According to PBE0-D3(BJ)/SMD//B3LYP-D4 with no outer waters, the aqueous equilibrium [Hf(OH)6]²⁻ + C4H6O5 ⇌ [Hf(C4H3O5)(OH)3]²⁻ + 3 H2O (ligand, in any protonation state: L-malate) (remark: not checked against measurements, and ωB97M-V/SMD's mean absolute error on binding constants is 9.3 log units) has a decadic logarithm of Keq at 25 °C of 25.9. According to PBEsol ΔSCF on HSE06 geometries, an Al atom (bonded to 3 N at 1.86 to 1.90 Å and 1 Se at 2.38 Å; bonded to the added Se; 1.0 Å into the Al0.25Ga0.75N from the interface at the metal face (0001) of Al0.25Ga0.75N) at an N dangling bond (backed by two Si and one Al) with Se in place of the N (charge +2; 1.4 Å into the amorphous Si3N4 from the interface at the metal face (0001) of Al0.25Ga0.75N) in a stack of polar-oriented Al₀.₂₅Ga₀.₇₅N with Si₃N₄ overlayers (remark: atoms' shifts narrowly missed their lab check; one small model of the interface; includes a wider rearrangement of the stack; its carriers may lie in a trap of the stack's own; a bond of the stack has broken; the frozen core made Al's shifts 12% off in test molecules) has a ΔBE(Al 2p) vs. the interior average of defect-free Al₀.₂₅Ga₀.₇₅N of 0.72 eV, an initial-state (IS) core-level shift ΔEIS of Al 2p, with the mean binding energy inside the defect-free Al₀.₂₅Ga₀.₇₅N taken as zero of 0.87 eV and a screening part of ΔBE(Al 2p) vs. avg. BE inside defect-free Al₀.₂₅Ga₀.₇₅N of -0.15 eV.